Simulation summary

We ran transition-state theory on r2SCAN+rVV10 on the reaction O-SiMe3* + AlCl3 → O-AlCl2* + SiMe3Cl (inhibitor's displacement; following O-H* + SiMe3(NMe2) → O-SiMe3* + HNMe2; the grafted Si is bonded to one O of the surface) on α-cristobalite SiO2(101) with 4.9 single silanols per nm² (1.63 nm² cell) (remark: not checked against measurements; a higher saddle may lie on the way; other bonds change too) and found that its log10 of the reaction rate per free site in s⁻¹ from the gas at 1 Torr and 400 °C is 1.8, its log10 k_ads→TS (k in s⁻¹) at 100 °C is -6.0, its log10 k_ads→TS (k in s⁻¹) at 200 °C is -2.2, its log10 k_ads→TS (k in s⁻¹) at 300 °C is 0.3 and its log10 k_ads→TS (k in s⁻¹) at 400 °C is 2.1.

When the gas-phase reaction GaCl2(OiPr) → GaCl2 + OiPr is calculated with a collision-limit estimate on r2SCAN-D4//PBE0-D3(BJ) (remark: not checked against measurements), the log10 of the upper-bound first-order rate constant (s⁻¹) in the high-pressure limit at 200 °C is -18.5, the log10 of the upper-bound first-order rate constant (s⁻¹) in the high-pressure limit at 300 °C is -11.8 and the log10 of the upper-bound first-order rate constant (s⁻¹) in the high-pressure limit at 400 °C is -7.2.